With r2SCAN ΔSCF, we obtain for a Zn atom (neighbours O at 2.06, 2.08, 2.26 and 2.31 Å; H at 1.67 Å; nearest metal Zn at 3.14 Å; 1.67 Å from the defect) at an O vacancy holding two H (charge 0; as two H on metals; the missing O was bonded to 2 In and 2 Zn; nearest metals Zn at 1.8 Å, Zn at 2.0 Å, In at 2.2 Å, Ga at 3.4 Å and Ga at 3.5 Å) in amorphous InGaZnO4 (cooled at 270 K/ps) (remark: not checked against measurements; a learned potential made the glass; includes a lasting rearrangement of the glass) a core-level Zn 2p binding-energy shift (relative to its element's mean in the defect-free film) of 0.28 eV.